Simulation summary

1. Ca2Hf7O16 [R-3], at 600 K: r2SCAN meta-GGA lattice thermal conductivity (k_L) 2.7 W/m-K, k_L (no isotope scattering) 2.7 W/m-K, lattice thermal conductivity of a polycrystal with 100 nm grains 2.3 W/m-K, lattice thermal diffusivity α_L 0.84 mm²/s, isochoric heat capacity Cv 3.16 MJ/(m³ K), heat-capacity-weighted anharmonic linewidth (% of frequency) 6.1
2. Ga₃O₃(AsO₄) [R3m, no. 160]: r2SCAN meta-GGA square root of the per-axis mean-square displacement (MSD) of Ga at 298 K 0.069 Å, square root of the per-axis mean-square displacement (MSD) of As at 298 K 0.069 Å, square root of the per-axis mean-square displacement (MSD) of O at 298 K 0.098 Å
3. MoO₃ [Cmcm, no. 63], holes: r2SCAN + SOC Seebeck coefficient at 600 K and a carrier concentration of 1e+18 cm⁻³ 788 uV/K, Seebeck coefficient at 600 K and a carrier concentration of 1e+19 cm⁻³ 590 uV/K, Seebeck coefficient at 600 K and a carrier concentration of 1e+20 cm⁻³ 391 uV/K, Seebeck coefficient at 600 K and a carrier concentration of 1e+21 cm⁻³ 194 uV/K
4. Lu₂GeO₅ [Pnma, no. 62]: r2SCAN meta-GGA phonon free energy at 50 K 66 meV per atom, phonon free energy at 100 K 65 meV per atom, phonon free energy at 200 K 55 meV per atom, phonon free energy at 298 K 38 meV per atom, phonon free energy at 600 K -49 meV per atom, phonon free energy at 1000 K -221 meV per atom
5. MgP₄ [P2₁/c, no. 14]: r2SCAN meta-GGA average longitudinal optical (LO) phonon energy 29 meV
6. Ca2(PO4)Cl [Pbcm]: r2SCAN meta-GGA maximum phonon wavenumber 1129 1/cm, zone-center wavenumber ν_LO of the highest longitudinal mode 1122 1/cm, phonon band center 400 1/cm, Debye temp. (from avg. phonon frequency) 768 K, widest gap in the phonon density of states 324 1/cm, zero-point vibrational energy 74.5 meV per atom
7. NaErO2 [C2/c]: r2SCAN meta-GGA (remark: 4f levels left out) E_above_hull 0.0 meV per atom, ρ_calc 7.03 g/cm³
8. AgAlCl5 [C2/c]: r2SCAN+rVV10 maximum phonon wavenumber 542 1/cm, zone-center wavenumber ν_LO of the highest longitudinal mode 542 1/cm, phonon band center 186 1/cm, Debye temp. (from avg. phonon frequency) 358 K, widest gap in the phonon density of states 83 1/cm, zero-point vibrational energy 34.7 meV per atom
9. ordered Mg₀.₂₅Cd₀.₇₅Te [I4̄2m, no. 121]: r2SCAN and r2SCAN+rVV10 (remark: signs depend on the cell's orientation) electronic contribution to the Pockels coefficient r63 -3.87 pm/V, electronic contribution to the Pockels coefficient r41 -3.88 pm/V
10. Ba₂TaN₃ [C2/c, no. 15], conduction electrons: HSE06 + SOC maximum power factor per unit relaxation time (PF/τ) at 300 K 5.8 ×10¹⁰ W/(m K² s), maximum power factor per unit relaxation time (PF/τ) at 600 K 13 ×10¹⁰ W/(m K² s), maximum power factor per unit relaxation time (PF/τ) at 900 K 24 ×10¹⁰ W/(m K² s)
11. elpasolite K₂NaFeF₆: r2SCAN+U magnetic moment 0.0 μ_B/atom
12. Ag₂Ga₂TeS₃ [C2, no. 5]: r2SCAN meta-GGA computed spin-orbit-corrected direct band-gap energy 1.31 eV
13. Na₂C₆O₄Br₂·4H₂O [P1̄, no. 2], conduction electrons: r2SCAN + SOC (remark: The undoped crystal's own electrons and holes change the coefficient by 10 μV/K or more up to 10¹⁸ per cm³ at 900 K, and the second set's often at heavier doping and lower temperature too. Those values hang on the gap, and on giving electrons and holes the same relaxation time. r2SCAN usually makes a gap too narrow. HSE06 gives these bands a gap of 2.34 eV; The electrons are so heavy that they may hop rather than move in bands, which the calculation assumes) maximum power factor per unit relaxation time (PF/τ) at 300 K 2.1 ×10¹⁰ W/(m K² s), maximum power factor per unit relaxation time (PF/τ) at 600 K 1.4 ×10¹⁰ W/(m K² s), maximum power factor per unit relaxation time (PF/τ) at 900 K 1.0 ×10¹⁰ W/(m K² s)
14. Ca₂RhSnO₆ [P2₁/c, no. 14], at a temperature of 300 K: r2SCAN meta-GGA intragrain lattice thermal conductivity along a for a grain size of 100 nm 4.9 W/m-K, b-axis κ_ph within one 100 nm crystallite 5.1 W/m-K, κ_L along c in a single 100 nm grain 4.7 W/m-K
15. BaSrZnP₂ [Cmc2₁, no. 36]: r2SCAN meta-GGA m_h* (Fröhlich model) 0.48 m_0, m_e* (Fröhlich model) 0.43 m_0
16. Bi2AsS2 [C2/m]: r2SCAN + SOC (remark: The undoped crystal's own electrons and holes change the coefficient by 10 μV/K or more up to 10¹⁹ per cm³ at 300 K, up to 10¹⁹ at 600 K and up to 10²⁰ at 900 K, and the second set's often at heavier doping and lower temperature too. Those values, of which some even have their sign reversed, hang on the gap, and on giving electrons and holes the same relaxation time. r2SCAN usually makes a gap too narrow. HSE06 gives these bands a gap of 0.12 eV) intrinsic thermopower at 300 K with a scattering rate proportional to the density of states 62 uV/K, intrinsic thermopower at 600 K with a scattering rate proportional to the density of states 40 uV/K, intrinsic thermopower at 900 K with a scattering rate proportional to the density of states 19 uV/K
17. Mo₃Se₂S₄ [P6̄m2, no. 187]: r2SCAN and r2SCAN+rVV10 max. EO coefficient r_ij 0.16 pm/V, maximum electro-optic figure of merit n³r 9.21 pm/V, max. EO figure of merit n³r/ε_r (ε_r parallel to the field) 0.64 pm/V
18. alpha-Rb₂Te [Pnma, no. 62]: r2SCAN+rVV10 square root of the per-axis mean-square displacement (MSD) of Rb at 298 K 0.197 Å, square root of the per-axis mean-square displacement (MSD) of Te at 298 K 0.178 Å
19. Ga₄SnO₇ [Pmn2₁, no. 31]: r2SCAN meta-GGA formation energy from the elements -1.9 eV/atom
20. Mn2AlCr3S8 [R-3m], at 600 K: r2SCAN meta-GGA intragrain lattice thermal conductivity along a for a grain size of 100 nm 4.7 W/m-K, b-axis κ_ph within one 100 nm crystallite 4.7 W/m-K, κ_L along c in a single 100 nm grain 4.2 W/m-K
21. keatite SiO₂: r2SCAN meta-GGA (remark: signs depend on the cell's orientation) electronic contribution to the Pockels coefficient r41 0.00 pm/V
22. MoBr₃ [P6₃/mcm, no. 193], at a temperature of 600 K: r2SCAN+U+rVV10 lattice contribution to the thermal conductivity parallel to a 0.27 W/m-K, κ_lat (b axis) 0.27 W/m-K, LTC along the c-axis 4.4 W/m-K
23. MgFe(CO₃)₂ [P1̄, no. 2], at a temperature of 600 K: r2SCAN+U frequency ω at which the normalized cumulative κ_L reaches 50% 120 1/cm, frequency ω at which the normalized cumulative κ_L reaches 90% 268 1/cm
24. MgTi₂O₅ [Cmcm, no. 63], at a temperature of 300 K: r2SCAN meta-GGA frequency ω at which the normalized cumulative κ_L reaches 50% 92 1/cm, frequency ω at which the normalized cumulative κ_L reaches 90% 460 1/cm